Computed values

Ga3AsSb2 in #119, under biaxial strain of +3% in the (001) plane
functional: DFT (PBEsol)
calculated band gap: 0.0 eV

HgNiO2 in R-3m
functional: LAK
calculated band gap: 0.0 eV

BaPbTi2O6 in #25, in the unit cell of BaPbZr2O6
functional: DFT (PBEsol)
calculated band gap: 1.8 eV

sinoite (disilicon dinitride oxide), (010) biaxial strain, ε_∥ = -3%, ε_⊥ = 0
functional: DFT (PBEsol)
calculated band gap: 5.5 eV

CuPt-ordered InGaP2 in R3m, at 4.5 GPa
functional: HSE06@PBE
calculated band gap: 1.8 eV
experimental value: InGaP2 (CuPt-ordered, R3m) at ambient pressure: band gap = 1.8 eV (298 K, spontaneously ordered sample, approximate value)

NiAg in #194
functional: DFT-LDA
calculated band gap: 0.0 eV

CuPt-ordered InGaSb2, (0001) biaxial strain, ε_∥ = +2%, ε_⊥ = 0
functional: revTPSS
remark: doubtful: so small a gap may close between the k-points
calculated band gap: 0.0 eV
experimental value: unstrained Ga0.5In0.5Sb (alloy, F-43m): band gap = 0.43 eV

SrAgOF in #129
functional: HSE06@PBE
calculated band gap: 1.5 eV